Calculated properties

Compound & Symmetry & Method & Largest longitudinal component of the piezoelectric stress tensor in any direction [C/m2] & Effective d_33 along the optimum direction [pC/N] & Maximum piezoelectric strain constant in shear [pC/N] & Magnitude of the hydrostatic piezoelectric coefficient d_h [pC/N] & Piezoelectric voltage constant g_33 maximized over crystal orientation [mV m/N] & Largest squared electromechanical coupling coefficient for thickness vibration [%] \\
\hline
MnCoO4 & No. 26 & r2SCAN+U+rVV10 and HSE06 & 0.07 & 2.6 & 7.1 & 0.4 & 24.7 & 0.0 \\
CoCaTeO6 & No. 5 & r2SCAN+U and HSE06 & 0.37 & 2.3 & 5.1 & 0.4 & 20.8 & 0.5 \\